With PBEsol, we obtain for cubic CeO2 (using the r²SCAN-relaxed structure) (remark: on the structure from r²SCAN, of the electrons alone, at long wavelengths) a refractive index of 2.80 and a birefringence of 0.000. Experiment gives it a refractive index of 2.2 (cubic, at 5000 nm).